Formula	Symmetry	System	Theory	Remark	Result
polar orthorhombic (Pca21) ZrO2 with Ga on 6.25% of the cation sites and compensating vacancies on 1.56% of the O sites	-	zero pressure, single Zr30Ga2O63 SQS realization, uniform (no nucleation or domain walls) switching via Pbcm with through-plane O displacement past the cations	r²SCAN+rVV10	-	mean travel of the anions relative to the cations 0.764 Å; effective charge of an anion over its travel -2.01 e
cubic CoSi	P213	free-standing [111] NW (diameter 0.75 nm), 32 atoms per unit cell, composition Co16Si16, T = 300 K, transport along the wire axis	PBEsol on rescaled r²SCAN geometries	not checked against measurements; partly reconstructed from the ideal cut; a lower magnetic state may have been missed	ballistic conductance (Fermi level shifted by -0.2 eV) 1.36 G₀; ballistic conductance (Fermi level shifted by -0.1 eV) 1.55 G₀; ballistic conductance (Fermi level shifted by +0.1 eV) 1.41 G₀; ballistic conductance (Fermi level shifted by +0.2 eV) 1.10 G₀
SiC	F-43m	interstitial H at the extrinsic stacking fault on (111), charge +1	PBEsol on r²SCAN geometries	not checked against measurements	segregation energy (on the lowest site in or beside the fault, negative if bound, from the side of the polar fault on which the guest's energy is lower) 0.033 eV
clean (110) surface of tungsten	-	trichloro(cyclopentadienyl)hafnium adsorbed on a full inhibitor layer of acetylacetone (enol) (bound by Hacac → C5H7O2* + ½ H2; 2.7 per nm²), lateral cell area: 1.48 nm²	optB88-vdW//r²SCAN+rVV10	not checked against measurements	molecular adsorption energy (negative if bound) -0.67 eV
CuBi	Pmma	r2SCAN structure, axes b < a < c	r²SCAN + Boltzmann transport with a constant relaxation time	this method missed its lab check on Hall coefficients for a constant mean free path; without dispersion, so weakly bound layers or chains may lie too far apart; so anisotropic that a polycrystal's value can lie far from the mean	ordinary weak-field Hall coefficient at 295 K (negative if electron-like) (field along a) 3.15 ×10⁻¹⁰ m³/C; ordinary weak-field Hall coefficient at 295 K (negative if electron-like) (field along b) -7.84 ×10⁻¹⁰ m³/C; ordinary weak-field Hall coefficient at 295 K (negative if electron-like) (field along c) 0.850 ×10⁻¹⁰ m³/C; ordinary weak-field Hall coefficient at 295 K (negative if electron-like) (averaged over directions) -1.28 ×10⁻¹⁰ m³/C
Ru at the Σ5 (001) twist grain boundary in bcc Mo	-	one solute per 0.99 nm² of boundary area	PBEsol	only its sign in r2SCAN was checked against measurements	Rice-Wang change in the work of separation per solute atom (negative if embrittling) (solute left where the cleavage finds it) 0.38 eV
gas-phase reaction PH2(nPr) → PH2 + nPr	-	-	r²SCAN-D4//PBE0-D3(BJ)	-	bond dissociation enthalpy at 298 K 266.6 kJ/mol
Mo(NH)F5* dissociation to MoNF5* and H* on the Mo/N termination of β-Mo2N(001)	-	-	harmonic transition-state theory on r²SCAN+rVV10//rev-vdW-DF2	the same calculation in rev-vdW-DF2 missed its lab check on barriers; may include the slab's own magnetism	log10 of the forward rate constant in s⁻¹ (200 °C) 4.4; log10 of the forward rate constant in s⁻¹ (300 °C) 5.8; log10 of the forward rate constant in s⁻¹ (400 °C) 6.9; log10 of the backward rate constant in s⁻¹ (300 °C, per site at unit coverages) -1.1
tetragonal ReGa3	P42/mnm	cell and coordinates from the r²SCAN meta-GGA	r²SCAN + Boltzmann transport with a constant mean free path	this method missed its lab check; the bands' parts of the mean Hall coefficient nearly cancel, so unequal scattering could change even its sign	apparent carrier density from the size of the mean Hall coefficient at 295 K 1.88 ×10²² cm⁻³; Hall mobility at 295 K per nm of mean free path 1.05 cm²/(V s)
B-substituted wurtzite AlN (4.17% cation-site substitution)	-	(0001) layer under equibiaxial strain of -3%, one Al46B2N48 special quasi-random cell, domain-wall-free polarity inversion through the h-BN-like layered structure	r²SCAN+rVV10	-	volume per cation site (at the transition state) 18.53 Å³; c/a ratio (at the transition state) 1.601; theoretical band gap (at the transition state) 4.49 eV
gas-phase reaction HF + Si(O)(OSiH3)2 → SiF(OH)(OSiH3)2	-	second reactant: a molecular model of a silanone, which is an Si=O; surface modeled: silica	ωB97X-D3(BJ)	-	H-F distance (reacting bond in the first reactant) 0.93 Å; H-F Mayer bond order (reacting bond in the first reactant) 0.97
an isolated pair of neutral Se and Bi atoms	-	lowest electronic state found, relative to the separate atoms	scalar-relativistic r²SCAN	not checked against measurements; lacks spin-orbit coupling, which matters here	interaction energy (1.1 Å apart) 159.9 eV; interaction energy (1.2 Å apart) 104.3 eV; interaction energy (1.3 Å apart) 68.68 eV; interaction energy (1.4 Å apart) 45.15 eV; interaction energy (1.5 Å apart) 29.23 eV; interaction energy (1.6 Å apart) 18.31 eV
reaction of H2O2 with SiF(OH)2(SiH3) in water to give H2O and SiF(OH)2(OSiH3)	-	1 M undissociated species in pure water, implicit solvent only	DLPNO-CCSD(T)/CBS//B3LYP-D4 plus ωB97M-V/SMD solvation	checked against only a few measurements	Gibbs energy of reaction at 25 °C -556.0 kJ/mol
intermediate formed during Si–O scission of Si(OH)2F-OSi(OH)3 (SiO2 model cluster) by OH⁻ in water	-	2 further explicit waters, etchant at 1 mol/L, associative path; at this point: adduct	ωB97M-V/SMD//B3LYP-D4	-	Si-O Wiberg bond order (bond to the leaving group) 0.56; intrinsic atomic orbital charge on the central Si 1.91 e; intrinsic atomic orbital charge on the leaving O -1.05 e
fragmentation of gaseous CHCl2Br⁺ to CHClBr⁺ and a neutral Cl atom	-	-	ωB97M-V//ωB97X-D3(BJ)	not checked against measurements	dissociation energy at 0 K 0.79 eV
gas-phase reaction Pb(NMe2) → Pb + NMe2	-	-	ωB97M(2)//PBE0-D3(BJ)	not checked against measurements; spin-orbit coupling is treated only roughly	bond dissociation enthalpy at 298 K 148.1 kJ/mol
a-In-Ga-O (In:Ga = 3:1) containing an H_i defect	-	180-atom model no. 4, EF = E_CBM, chemical potential from ½H2	HSE06	a learned potential made the glass; not checked against measurements	formation energy at the most stable site (charge +1) -1.19 eV; formation energy at the most stable site (charge -1, counting only the hydride at -1) 1.01 eV
W_Ga with added H near the a-HfO2/a-InGa3Zn2O8 interface	-	distance from interface 1 into the amorphous InGa3Zn2O8: 5.8 Å	HSE06	one site in one model; the glass itself may hold the carrier; includes a wider rearrangement of the stack; this method missed its lab check	transition level above valence band of amorphous InGa3Zn2O8 (+4/+3) 2.67 eV
α-cristobalite SiO2(101) surface carrying 4.9 fluorine atoms per nm² on which 1.2 oxygen atoms per nm² have then been exchanged for 2 F apiece	-	reaction O(surface) + F2(g) → 2 F(surface) + 1/2 O2(g), lateral cell area of 1.63 nm²	RPBE//r²SCAN+rVV10	not checked against measurements	mean reaction energy (from zero up to this coverage) -3.71 eV
a shorted capacitor of polar (Pca21) HfO2 (001) between W-ended WN(0001) electrodes	-	8 cation planes thick, NiAs-type WN strained to fit the film, abrupt single-domain model, polarization counted from cubic fluorite, planes counted from the interface that the polarization points away from	r²SCAN+rVV10	not checked against measurements; the electrode is strained by up to 6.7%	density of states at the Fermi level in cation plane 1 0.096 per eV per cation; density of states at the Fermi level in cation plane 2 0.0069 per eV per cation; density of states at the Fermi level in cation plane 3 0.00027 per eV per cation; density of states at the Fermi level in cation plane 4 2.2e-05 per eV per cation; density of states at the Fermi level in cation plane 5 3.2e-05 per eV per cation; density of states at the Fermi level in cation plane 6 0.00034 per eV per cation
hydroxylated monoclinic ZrO2(-111), with 4.5 bridging OH per nm²	-	reaction O-H* + Mo(PhEt)2 → O-Mo(PhEt)(PhEt·H)* (Mo(PhEt)2 = bis(ethylbenzene)molybdenum), 1.33 nm² cell	rev-vdW-DF2//r²SCAN+rVV10	not checked against measurements	reaction energy (from the separated reactants to the adsorbed products) -0.31 eV
gaseous YFCl2	-	name: dichlorofluoroyttrium	B2GP-PLYP-D3(BJ)//ωB97X-D3(BJ)	not checked against measurements	vertical ionization energy 11.44 eV; adiabatic ionization energy 10.53 eV; vertical electron affinity 1.22 eV; adiabatic electron affinity 1.36 eV; anion vertical detachment energy 1.56 eV
Si(111) covered by 1 ML H (one per top Si atom)	-	etch step (*Si)SiH3 + H2O(g) → *SiH + SiH3(OH)(g) (H2O breaking the last Si-Si back bond), lateral cell area of 1.15 nm²	HSE06-D3(BJ)//r²SCAN+rVV10	r2SCAN+rVV10 missed its lab check on barriers	activation barrier (from the adsorbed state) 1.44 eV; transition-state energy (relative to the separated reactants) 1.30 eV; reverse barrier (from the adsorbed products) 1.82 eV; overall barrier (largest rise from any state to a later one, desorption included) 1.44 eV
anatase TiO2	I41/amd	N on O's site next to interstitial H, charge 0, Cs symmetry, local vibrational mode: the highest of 2, mainly a stretch of N-H	r2SCAN	-	share of the mode's kinetic energy (on the defect's H) 0.94; share of the mode's kinetic energy (on the defect's N) 0.06; angle of the motion from the c axis (for the defect's H) 85 degrees
alpha-quartz GeO2	P3121	V_O-V_O associate, charge -1, spin 1/2, about C2 symmetry, nucleus: O with 2 Ge at 1.72 to 1.80 Å, 3.78 Å from the atom with the most spin, mean of 2 alike	HSE06	-	isotropic ¹⁷O hyperfine coupling a -47.7 MHz; axial ¹⁷O hyperfine coupling b (A∥ = a + 2b) -6.54 MHz; quadrupole coupling eQVzz/h of ¹⁷O -7.37 MHz; field-gradient asymmetry η 0.60; net spin on the atom (in its Voronoi cell) 0.042 electrons; net s spin on the atom (in its PAW sphere) 0.005 electrons
gas-phase reaction WOBr4 → WOBr3 + Br	-	-	a collision-limit estimate on CCSD(T)//PBE0-D3(BJ)	not checked against measurements	log10 of an upper bound on the high-pressure rate constant in s⁻¹ (200 °C) -4.3; log10 of an upper bound on the high-pressure rate constant in s⁻¹ (300 °C) -0.5; log10 of an upper bound on the high-pressure rate constant in s⁻¹ (400 °C) 2.2
amorphous In-Ga-Zn oxide (In:Ga:Zn = 2:1:2)	-	Zn atom (neighbours O at 1.99, 2.03, 2.06, 2.12 and 2.18 Å; nearest metal Ga at 2.90 Å), defect-free, quenched sample 1	r2SCAN	not checked against measurements; a learned potential made the glass	initial-state Zn 1s binding-energy shift (relative to its element's mean in the defect-free film) -0.32 eV
gas-phase dissociation MoMeCl2⁻ → MoMeCl + Cl⁻	-	-	ωB97M-V//ωB97X-D3(BJ)	not checked against measurements	dissociation energy at 0 K 2.61 eV
amorphous indium gallium oxide with an atomic In:Ga ratio of 2:1	-	Ga atom (bonded to 5 O; 3.67 Å from the defect) at an O vacancy holding one H (charge +1; as H on metal; the missing O was bonded to 3 In and 1 Ga; nearest metals In at 2.1 Å, Ga at 2.1 Å, In at 2.4 Å, In at 2.6 Å and In at 3.3 Å)	HSE06 on r²SCAN geometries	such values missed their lab check; a learned potential made the glass	quadrupole coupling C_Q of ⁷¹Ga -14.5 MHz
intermediate in the aqueous cleavage of the Si-Cl bond of SiCl3-Cl by OH⁻	-	3 further explicit waters, etchant at 1 mol/L, associative path; at this point: adduct	ωB97M-V/SMD//B3LYP-D4	-	Si-Cl Wiberg bond order (bond to the leaving group) 0.60; intrinsic atomic orbital charge on the central Si 1.31 e; intrinsic atomic orbital charge on the leaving Cl -0.53 e; Si-O Wiberg bond order (new bond) 0.75
monoclinic YAl3N4	Cm	Si_Al defect, ordered-alloy cell, site 2a, N coordination number 4, mean distance to these N atoms 1.96 Å, with elemental reference states as the atomic chemical potentials	r²SCAN with HSE06 band edges	not checked against measurements	formation energy with Fermi level in mid gap 0.33 eV; most stable charge with Fermi level in mid gap 1 e
magnesium- and tin-codoped wurtzite AlN, with 16.7% and 16.7% of cation sites occupied, respectively	-	σ = 0, monodomain, single SQS configuration, Al32Mg8Sn8N48	r2SCAN	not checked against measurements	piezoelectric constant e33 1.49 C/m²; piezoelectric constant e31 -0.61 C/m²; piezoelectric constant e15 -0.35 C/m²; piezoelectric constant e31,f of a clamped film -1.09 C/m²